When magnesium at a Σ3 (112)[1-10] symmetrical tilt grain boundary in face-centered cubic iridium (solute in place of Ir, solute density per area 5.52 nm⁻²) is calculated with r2SCAN, the shortest Mg-Ir distance is 2.69 Å, the shortest Mg-Mg distance is 2.72 Å, the Bader charge of the Mg solute is 1.62 e and the expansion normal to the boundary, relative to the clean one is 0.00 Å.